Formula  Symmetry  System  Theory  Remark  VBM depth below vacuum [eV]  experimental value
Cd1 I8 Mg3  -  sheet  PBE+D4  -  6.42  -
HfNF  F-43m  (110) surface, 16.3 Å film  HSE06@PBE  -  5.78  -
Ge1 Sn1(0001)  R-3m  7.2 Å thick hydrogen-passivated film  LDA  -  4.50  -
antimony trisulfide  -  sheet  LDA  -  5.50  -
wurtzite MgSe  P63mc  (11-20) surface, 6.3 Å film  PBEsol  -  6.13  -
cubic aluminum nitride(110)  F-43m  d_slab = 9.3 Å  PBEsol  -  5.73  AlN (P63mc): ionisation energy = 9.5 eV (air-exposed epitaxial film, unchanged after sputter and anneal, synchrotron ARUPS)
wurtzite InN  P63mc  (11-20) surface, 7.2 Å film  B3LYP  -  6.05  -
Ga1 In1 Se1 Te1(100)  C2  d_slab = 4.2 Å  LDA  -  5.41  -
Ge1 O4 Si1(010)  Cmmm  d_slab = 15.3 Å  r2SCAN+D3(BJ)  -  8.01  -
WSSe  R3m  sheet, 3 layers  PBE+D3(BJ)  doubtful  3.80  -
Bi1 S1 Sc1 Te2  -  sheet  PBE  doubtful  5.87  -
gallium arsenide(110)  -  d_slab = 6.1 Å  HSE06@PBE  -  5.37  ionisation energy = 5.5 eV (zinc blende, single crystal, (110) face, cleaved in UHV)
rhombohedral Bi  R-3m  (0001) surface, 3.9 Å film  PBEsol+SOC  -  4.07  -
wurtzite germanium carbide(10-10)  -  11.2 Å thick hydrogen-passivated film  HSE06@PBE  -  4.90  -
As1 Cd1 Cl1 Mg1(11-20)  P3m1  d_slab = 8.8 Å  HSE06  doubtful: the cells may differ in a second way, such as a distortion that only some of them made, so their differences needn't come from the stated change  5.79  -
As1 In2 Sb1(100)  Pmn21  d_slab = 6.8 Å  HSEsol  -  5.20  -
alpha-vanadium pentoxide(010)  Pmmn  d_slab = 5.8 Å  LDA  -  6.61  -
ZrTiO4  C2/m  (100) surface, 12.1 Å film  PBEsol  -  7.39  -
Ge1 Sb2 Se1 Te3  R3m  sheet, 1 monolayer  r2SCAN+rVV10  doubtful  4.52  -
Ge3 Sn1(10-10)  P-3m1  3.6 Å thick hydrogen-passivated film  HSE06  -  5.16  -
Pd1 Sn1 Th1(110)  F-43m  d_slab = 14.2 Å  r2SCAN  -  3.52  -
Pb6 S3 Se1 Te2(110)  P2/m  d_slab = 11.5 Å  r2SCAN  -  4.83  -
Al1 Ga2 In3 P6(100)  C2  d_slab = 18.0 Å  HSE06@PBE  -  5.75  -
S1 Se5 Sn3  R3  sheet, 1 monolayer  PBE+D3(BJ)  doubtful  6.09  -
Pt2 S2 Se1 Te1  -  sheet  PBEsol  doubtful  6.21  -
magnesium silicon nitride(11-20)  P3m1  d_slab = 7.8 Å  HSE06@PBE  -  5.74  -
NbOBrI  C2  sheet, 1 layer  HSE06  -  6.09  -
BN  P-6m2  sheet, 3 layers  rSCAN  -  6.08  -
moganite (silica)  -  (001) slab, d_slab = 3.4 Å  PBEsol  -  8.41  SiO2 (amorphous): ionisation energy = 9.4 eV
Al1 In2 N1 P2(11-20)  P3m1  d_slab = 7.7 Å  HSEsol  -  5.84  -
Ge4 Se3 Te1  Cmc21  sheet, number of layers: 2  rev-vdW-DF2  doubtful  4.49  -
Hf1 S1 Se1  P3m1  sheet, 1 monolayer  PBE+D3(BJ)  -  5.73  -